crystal, theory, remark, "d_min(O–Co), adsorbate O to surface Co [Å]", largest C-C bond length inside the adsorbate [Å], d_max(C-O) within the adsorbate [Å], intra-adsorbate O–Si bond length [Å], d_max(Si-H) within the adsorbate [Å]
SiH3OC(CH3)(CHC(CH3)(O))/Co(0001), rev-vdW-DF2, "a lower, chelated state may have been missed; some starts fell apart, so it may be short-lived", 2.11, 1.49, 1.35, 1.69, 1.49